formula; symmetry; functional; remark; mixing enthalpy with respect to Pm3̄m Ni₃GaC and Pm3̄m Ni₃GaB [meV atom⁻¹]
Ni₉Ga₃BC₂; #164; hybrid DFT (HSE06); doubtful: the cell and its end members may not have kept one structure; 4.215
Ni9Ga3B2C; P-3m1; DFT (r2SCAN); doubtful: the cell and its end members may not have kept one structure; 0.415